Simulation summary

* Nb4N5 (space group I4/m): optB86b-vdW electronic DOS in a window of about ±0.4 eV centered on the Fermi energy 0.244 states/eV per atom
* In$_4$GaP$_4$Sb (space group Imm2), (010) facet, 8.4 Å film: GGA-PBEsol ionization potential 4.6 eV
* W$_3$MoSeTe$_7$ (space group P3m1), substitutional Bi on the Te site (site 3 of 7), 1 in 21: r²SCAN (remark: doubtful: the moment doesn't fit the electron count, so bands are partly filled on this k-mesh) theoretical largest gap near E$_F$ 0.334 eV, theoretical HOMO-LUMO gap 0.000 eV
* Al2TaNbO8 (space group Cm), N substituting for O (site 8 of 8), 12.5% N: GGA-PBEsol net spin magnetic moment per cell 1 Bohr magnetons, largest single-site spin moment (m$_{max}$) 0.516 Bohr magnetons
* BaSr$_3$V$_2$O$_8$ (space group Amm2): r²SCAN cell volume per atom 14 A^3/atom
* β-WB (space group Cmcm), (100) surface, 6.3 Å film: LDA E$_{vac}$ − E$_F$ 4.7 eV
* In2PSb, (110) film, about 9 Å thick, with As for the outermost P: TM theoretical E$_g$ 1.0 eV
* CrClBr$_2$ (space group C2/m), two-dimensional structure, 2 layers: LDA conduction band minimum below the vacuum level 5.1 eV